Formula	Space group	Case	Method	Ionization energy [eV]	experiment
(110) zincblende InSb surface	No. 216	7.0 Å film	PBEsol	4.6	ionisation energy 4.77 eV (single crystal, (110) face, photoelectric threshold)
(010) SnGeSb$_2$Se$_2$Te$_3$ surface	No. 8	5.9 Å film	rSCAN	4.6	-
(111) diamond cubic Si surface	-	12.5 Å film, hydrogen-capped	PBE0@PBE	5.4	-
TiS3	-	sheet	HSE06	5.8	-